Calculated properties

[LDA] rock salt GaN with Sc on 41.7% of the cation sites, stress-free, one quasi-random Ga28Sc20N48 cell (remark: the same calculation in r2SCAN+rVV10 missed its lab check): ΔE vs. wurtzite (B4) = 201.4 meV per formula unit
[r2SCAN+rVV10] layered hexagonal (held flat) ZnO with Cd on 8.33% of the cation sites, stress-free, one quasi-random Zn44Cd4O48 cell (remark: not checked against measurements): ΔE vs. wurtzite (B4) = 103.7 meV per formula unit